Simulation summary

orthorhombic RaLaEuZnO₅ (Fmmm, No. 69) | r2SCAN meta-GGA | magnitude of the Eu spin magnetic moment with spin-orbit coupling: 5.97 μB | total ms (with SOC): 5.97 μB per formula unit